First-principles data

1. Cu2NiRh (space group R-3m): PET-OMat-S (machine-learned potential) volume 12.3 Å³/atom
2. Sn4ZrS2Se8 (space group Cm): r²SCAN+D3(BJ) volume 25.8 Å³/atom
3. PtPdAs4 (space group P2_1/c): GGA-PBEsol volume 17.9 Å³/atom
4. RuLaNaCsO6 (space group F-43m): N12 volume 15.3 Å³/atom
5. Zn3CuSr (space group Cmcm): PET-OMat-S (machine-learned potential) volume 20.1 Å³/atom
6. Pd6Cu5Ge (space group Cmmm): r²SCAN volume 13.4 Å³/atom
7. Pd8AuZn2 (space group C2/m): PET-OMat-S (machine-learned potential) volume 15.3 Å³/atom
8. Sn3In2Cd2Sr8Si (space group Fmm2): GGA-PBEsol volume 33.3 Å³/atom
9. Ti4MgO8 (space group F-43m): r²SCAN volume 11.5 Å³/atom
10. CuPtFe (space group Imm2): r²SCAN volume 13.1 Å³/atom
11. PdCo2Fe2 (space group I4/mmm): r²SCAN volume 12.2 Å³/atom
12. CoTiGe (space group Cmc2_1): GGA-PBEsol volume 13.5 Å³/atom
13. NbTi2P (space group Cmcm): r²SCAN volume 15.6 Å³/atom
14. InGa2As2Sb (space group I-4m2): r²SCAN volume 26.6 Å³/atom
15. SnFeMn2 (space group Cmcm): GGA-PBEsol volume 13.1 Å³/atom
16. BSeS (space group P-1): rVV10 volume 22.6 Å³/atom
17. CsZnBr3 (space group C2/m): r²SCAN volume 36.3 Å³/atom
18. SnLiBr3 (space group P2_1/m): GGA-PBEsol volume 31.0 Å³/atom
19. Ir2FeMg (space group Fm-3m): GGA-PBEsol volume 13.7 Å³/atom
20. Bi4Hf4CdMg3 (space group Amm2): GGA-PBEsol volume 23.7 Å³/atom
21. Co4WTi5 (space group P4/mmm): r²SCAN volume 13.5 Å³/atom
22. PdBaSb2 (space group Cmcm): MACE-MPA-0 (machine-learned potential) volume 29.0 Å³/atom
23. HgSnSe (space group P3m1): r²SCAN volume 29.1 Å³/atom
24. PtNi2CuRu4 (space group P4mm): SevenNet-l3i5 (machine-learned potential) volume 13.2 Å³/atom